Calculated properties

HSEsol predicts that Hf3Zr3Ti2N8 [Cm] has a near-Fermi-level density of states (DOS, window half-width ≈ 0.4 eV) of 0.301 states/eV per atom.